First-principles data

3C-aluminium nitride; r2SCAN; polycrystalline longitudinal elastic wave velocity v_l: 10.94 km/s; speed of sound (shear waves, polycrystal): 6.398 km/s; Debye characteristic temperature from elastic data: 967.3 K; vs measured: AlN (P63mc): transverse speed of sound = 6280 m/s (ceramic); AlN (wurtzite, P63mc): longitudinal speed of sound = 10127 m/s, Debye temperature = 950 K (0 K, calorimetric)
ordered Zr0.5Ti2.5ZnIn2 (I4mm, tetragonal); PBEsol; polycrystalline longitudinal elastic wave velocity v_l: 5.111 km/s; speed of sound (shear waves, polycrystal): 2.819 km/s; Debye characteristic temperature from elastic data: 358.7 K
ordered AgGaTe1.5S0.5 (C2, monoclinic); PBEsol; polycrystalline longitudinal elastic wave velocity v_l: 3.631 km/s; speed of sound (shear waves, polycrystal): 1.776 km/s; Debye characteristic temperature from elastic data: 197.2 K
NbTa2 (Fd-3m, cubic); PET-MAD-S 1.6 (machine-learned potential); polycrystalline longitudinal elastic wave velocity v_l: 4.126 km/s; speed of sound (shear waves, polycrystal): 2.045 km/s; Debye characteristic temperature from elastic data: 256.7 K
ordered Cd0.25Zn0.75Te0.5S0.5 (Amm2, orthorhombic); PBEsol; polycrystalline longitudinal elastic wave velocity v_l: 4.098 km/s; speed of sound (shear waves, polycrystal): 2.100 km/s; Debye characteristic temperature from elastic data: 240.5 K
ordered CuGe2Sb0.5As2.5 (Cm, monoclinic); PBEsol; polycrystalline longitudinal elastic wave velocity v_l: 4.449 km/s; speed of sound (shear waves, polycrystal): 2.375 km/s; Debye characteristic temperature from elastic data: 278.6 K
ordered In0.4Ga0.4Al0.2P (Imm2, orthorhombic); PET-OMat-S (machine-learned potential); polycrystalline longitudinal elastic wave velocity v_l: 5.539 km/s; speed of sound (shear waves, polycrystal): 3.150 km/s; Debye characteristic temperature from elastic data: 367.0 K
ordered K2Sn0.5Ge0.5SeTe (Pm, monoclinic); PBEsol; polycrystalline longitudinal elastic wave velocity v_l: 2.707 km/s; speed of sound (shear waves, polycrystal): 1.444 km/s; Debye characteristic temperature from elastic data: 144.7 K
ZrTiN (Cmmm, orthorhombic); PBEsol; polycrystalline longitudinal elastic wave velocity v_l: 7.582 km/s; speed of sound (shear waves, polycrystal): 4.301 km/s; Debye characteristic temperature from elastic data: 592.9 K
Cu2HgSnSeS2Te (Cm, monoclinic); PBEsol; polycrystalline longitudinal elastic wave velocity v_l: 3.828 km/s; speed of sound (shear waves, polycrystal): 1.837 km/s; Debye characteristic temperature from elastic data: 214.3 K
GaAl2As3 (C2221); PBEsol; polycrystalline longitudinal elastic wave velocity v_l: 5.448 km/s; speed of sound (shear waves, polycrystal): 3.096 km/s; Debye characteristic temperature from elastic data: 361.1 K
MgHfF6 (Fm-3m, cubic); PET-MAD-S 1.6+D3(BJ) (machine-learned potential); polycrystalline longitudinal elastic wave velocity v_l: 5.662 km/s; speed of sound (shear waves, polycrystal): 3.100 km/s; Debye characteristic temperature from elastic data: 411.4 K
MgCdZnTe2Se (C2, monoclinic); PBEsol; polycrystalline longitudinal elastic wave velocity v_l: 3.628 km/s; speed of sound (shear waves, polycrystal): 1.773 km/s; Debye characteristic temperature from elastic data: 191.9 K
AlBP2 (Cm); r2SCAN; polycrystalline longitudinal elastic wave velocity v_l: 9.207 km/s; speed of sound (shear waves, polycrystal): 5.541 km/s; Debye characteristic temperature from elastic data: 726.6 K
Fe3TiSi2 (P-3m1, trigonal); PBEsol; polycrystalline longitudinal elastic wave velocity v_l: 8.191 km/s; speed of sound (shear waves, polycrystal): 4.779 km/s; Debye characteristic temperature from elastic data: 713.3 K
TiNbAl4 (F-43m, cubic); PET-MAD-S 1.6 (machine-learned potential); polycrystalline longitudinal elastic wave velocity v_l: 7.795 km/s; speed of sound (shear waves, polycrystal): 4.845 km/s; Debye characteristic temperature from elastic data: 635.5 K